DFT results

HSE06 (relaxed in HSE06) run on interstitial oxygen in amorphous InGaZnO4 quenched at 3 K/ps, at a site where it rests at charge 0 as a peroxide ion, with O bonded to Ga at 1.98 Å, In at 2.39 Å, In at 2.48 Å, and O bonded to Zn at 2.09 Å, Zn at 2.12 Å, Ga at 2.13 Å, Fermi level at the conduction band minimum, against ½O2 (remark: a learned potential made the glass; not checked against measurements, and a related check on crystals missed; one site in one model) finished: E^f (q = 0) = 0.87 eV, E^f (q = -1) = 0.56 eV
DD-PBE0 on HSE06 geometries run on α-quartz silicon(IV) oxide in P3221, no. 154, tin replacing silicon complexed with an oxygen vacancy, charge +1, spin 1/2, about C1 symmetry, nucleus: O with 1 Si at 1.60 Å and 1 Sn at 1.93 Å, 1.93 Å from the atom with the most spin (remark: this charge is never the stable one) finished: a_iso(¹⁷O) = -66.7 MHz, A_dip(¹⁷O) (A∥ = A_iso + 2A_dip) = -10.9 MHz, ¹⁷O quadrupolar coupling constant C_Q = -5.88 MHz, Voronoi spin population of the atom = 0.064 electrons